monoclinic ordered Sr0.25Ca0.75Ge (Cm), ε = +2% along [100], all other strain components zero by DFT-r2SCAN (remark: without LO-TO splitting) → highest optical phonon frequency at Γ 211 cm^-1
rhombohedral NiCaF6 (R-3) by DFT-PBEsol (remark: without LO-TO splitting) → highest optical phonon frequency at Γ 628 cm^-1
orthorhombic Mo3TiCN (Imm2) by DFT-PBEsol (remark: without LO-TO splitting) → highest optical phonon frequency at Γ 693 cm^-1
orthorhombic ordered Mo1.5W0.5N (Pmm2), uniaxial strain ∥ [001]: +1% by DFT-HSE06 (remark: without LO-TO splitting) → highest optical phonon frequency at Γ 609 cm^-1
cubic Lu2BaS4 (Fd-3m) by MACE-MPA-0 (machine-learned potential) (remark: without LO-TO splitting) → highest optical phonon frequency at Γ 320 cm^-1
monoclinic ordered SrTi0.5Zr0.5O3 (C2/m) by MACE-MPA-0 (machine-learned potential) (remark: without LO-TO splitting) → highest optical phonon frequency at Γ 777 cm^-1
tetragonal Ru6NbTi (P4/mmm) by PET-MAD-S 1.6 (machine-learned potential) (remark: without LO-TO splitting) → highest optical phonon frequency at Γ 230 cm^-1
monoclinic ordered PbS0.25Se0.5Te0.25 (P2/m) by DFT-PBEsol (remark: without LO-TO splitting) → highest optical phonon frequency at Γ 164 cm^-1